DFT results

[r²SCAN+rVV10] amorphous Al₂O₃ with 7.2 OH groups/nm², surface Al atom (bonded to 5 O, and to F of the adsorbate; 2.0 Å below the adsorbate-free surface's top heavy atom) beside intact adsorbed CH3F, coverage 0.90 per nm² (remark: one small patch, and a learned potential made the glass; the surface is metastable, as it has a lower form): shortest Al–O bond = 1.82 Å, largest bonded Al–O distance = 2.00 Å, interatomic distance of the Al-F bond (substrate to adsorbate) = 2.04 Å